Calculated properties

Crystal; Space group; Case; Functional; Remark; Surface energy [J/m²]; observed
rhombohedral Pd3AuSn2Sb6; R-3; (0001) surface plane, 7.5 Å film; GGA-PBEsol; -; 1.0; -
orthorhombic Nb8Pd; Fmmm; (001) surface plane, 13.7 Å film; HSE06 hybrid DFT; doubtful: it includes the strain energy of another functional's geometry; 2.7; -
MnP-type platinum silicide; -; (110) surface plane, 7.6 Å film; GAM; doubtful: it includes the strain energy of another functional's geometry; 1.3; -
InGaO2; R-3m; (11-20) surface, 6.0 Å film; r²SCAN+D3(BJ)-ATM; doubtful: it includes the strain energy of another functional's geometry; 1.4; -
rhombohedral BeZn4S5; R3m; (11-20) surface plane, 5.6 Å film; GGA-PBEsol; -; 0.6; -
TiFe2In; P4/mmm; (110) surface, 4.2 Å film; GGA-PBEsol; doubtful; 1.5; -
tetragonal TbAgTe2; P-42_1m; (100) surface plane, 6.9 Å film; DFT-LDA; "not the ground state; doubtful: it includes the strain energy of another functional's geometry"; 0.5; -
orthorhombic BaPd2Al5; Immm; (010) surface plane, 18.3 Å film; HISS; doubtful: it includes the strain energy of another functional's geometry; 1.2; -
orthorhombic Ni2GaGe2; Pmmn; (100) surface plane, 8.0 Å film; HISS+SOC; doubtful: it includes the strain energy of another functional's geometry; 1.0; -
K2HgSnSe4; I-42m; (001) surface, 10.4 Å film; r2SCAN meta-GGA; -; 0.6; -
tetragonal TaMn4Al3; P4/mmm; (110) surface plane, 8.5 Å film; r²SCAN+rVV10; -; 1.9; -
trigonal Pt3CuAl6; P3m1; (11-20) surface plane, 4.2 Å film; r²SCAN+SOC; doubtful: it includes the strain energy of another functional's geometry; 1.5; -
rhombohedral Zn2In2O5; R3m; (11-20) surface plane, 3.4 Å film; N12; doubtful: it includes the strain energy of another functional's geometry; 0.7; -
trigonal TaNi2P2; P-3m1; (11-20) surface plane, 14.6 Å film; HSE06 hybrid DFT; doubtful: it includes the strain energy of another functional's geometry; 1.5; -
orthorhombic CaNbBi2O8; Cmmm; (100) surface plane, 10.4 Å film; r²SCAN+D3(BJ); -; 0.9; -
tetragonal PdAuIn2; P4/mmm; (110) surface plane, 4.7 Å film; PET-OMAD-S (machine-learned potential); -; 0.6; -
rhombohedral Sc2InSe; R-3m; (11-20) surface plane, 5.4 Å film; HSE06 hybrid DFT; doubtful: it includes the strain energy of another functional's geometry; 1.1; -
Y2PTe; R-3m; (11-20) surface, 4.1 Å film; r2SCAN meta-GGA; -; 1.0; -
gallium-III; I4/mmm; (100) surface plane, 11.2 Å film; PET-MAD-S 1.6 (machine-learned potential); -; 0.4; Ga (Cmce): mean surface energy = 0.77 J/m² (293 K)
hexagonal Ti3Mo3Ge2Si; P-62m; (10-10) surface plane, 12.0 Å film; SevenNet-l3i5 (machine-learned potential); -; 1.9; -
orthorhombic Sr3As2 (strontium arsenide); Immm; (010) surface plane, 8.9 Å film; HSE06 hybrid DFT; -; 0.4; -
tetragonal TiNi2Al5; I4/mmm; (100) surface plane, 9.8 Å film; r2SCAN meta-GGA; -; 1.9; -
triclinic Ti2TaNb3; P-1; (010) surface plane, 16.0 Å film; HSE06 hybrid DFT; doubtful: it includes the strain energy of another functional's geometry; 2.4; -
tetragonal Ru2Ni2Cu; I4/mmm; (110) surface plane, 3.7 Å film; r2SCAN meta-GGA; -; 2.6; -
hexagonal IrAl3; P6_3/mmc; (0001) surface plane, 15.5 Å film; PET-OMat-S (machine-learned potential); -; 1.2; -
tetragonal YPd2Zn4; P4_2/mnm; (100) surface plane, 7.3 Å film; DFT-LDA; doubtful: it includes the strain energy of another functional's geometry; 1.7; -
orthorhombic LaPd2Au; Pmma; (001) surface plane, 20.5 Å film; MACE-MPA-0 (machine-learned potential); -; 0.8; -
anti-CdCl2-type cesium monoxide; R-3m; (11-20) surface plane, 6.2 Å film; DFT-LDA; doubtful: it includes the strain energy of another functional's geometry; 0.3; -
orthorhombic Hf2MoZn2; Cmmm; (100) surface plane, 3.6 Å film; GGA-PBEsol; -; 2.0; -
orthorhombic MgZnS2; Pmc2_1; (010) surface plane, 20.3 Å film; PBEsol+D3; doubtful: it includes the strain energy of another functional's geometry; 0.8; -
Rh2Pt7; P-31m; (10-10) surface, 4.1 Å film; PET-MAD-S 1.6 (machine-learned potential); -; 2.3; -
orthorhombic Ca6AgGa5; Cmmm; (010) surface plane, 15.3 Å film; HSEsol; doubtful: it includes the strain energy of another functional's geometry; 0.8; -